Calculated properties

r2SCAN meta-GGA run on Ti2AlN (P63/mmc) finished: minimum over directions of the r2SCAN phonon-limited resistivity ρ at 300 K = 15.90 micro-ohm cm
r2SCAN meta-GGA run on Y2MgAg3 (P-3m1) finished: minimum over directions of the r2SCAN phonon-limited resistivity ρ at 300 K = 49.85 micro-ohm cm
r2SCAN meta-GGA run on La5Pd2Al3 (Cmcm) finished: minimum over directions of the r2SCAN phonon-limited resistivity ρ at 300 K = 204.17 micro-ohm cm
r2SCAN meta-GGA run on La3Mg7Tl4 (Immm) finished: minimum over directions of the r2SCAN phonon-limited resistivity ρ at 300 K = 44.52 micro-ohm cm, ratio of the largest to the smallest principal resistivity calculated with r2SCAN = 2.93, phonon-limited resistivity at 77 K from the Ziman formula (r2SCAN) = 12.82 micro-ohm cm, phonon-limited TCR at 300 K = 0.345 % per K, r2SCAN Drude scattering time τ at 300 K = 10.3 fs, plasma energy ħω_p (r2SCAN) = 2.81 eV
r2SCAN meta-GGA run on Zr2InN (P63/mmc) finished: minimum over directions of the r2SCAN phonon-limited resistivity ρ at 300 K = 30.47 micro-ohm cm
r2SCAN meta-GGA run on ZrNb2C3 (Immm) finished: minimum over directions of the r2SCAN phonon-limited resistivity ρ at 300 K = 22.19 micro-ohm cm
r2SCAN meta-GGA run on Na2N2F (R-3m) finished: minimum over directions of the r2SCAN phonon-limited resistivity ρ at 300 K = 34.77 micro-ohm cm
r2SCAN meta-GGA run on Hf3NbC2N2 (R-3m) finished: minimum over directions of the r2SCAN phonon-limited resistivity ρ at 300 K = 20.08 micro-ohm cm, ratio of the largest to the smallest principal resistivity calculated with r2SCAN = 1.51, phonon-limited resistivity at 77 K from the Ziman formula (r2SCAN) = 2.66 micro-ohm cm, phonon-limited (1/ρ)(dρ/dT) at T = 300 K from r2SCAN = 0.424 % per K, r2SCAN Drude scattering time τ at 300 K = 5.5 fs, plasma energy ħω_p (r2SCAN) = 6.27 eV